Simulation summary

1. Al3CuPtRu (space group I4/mmm, #139): optB86b-vdW density of states within about 0.4 eV of the Fermi level 0.251 states/eV per atom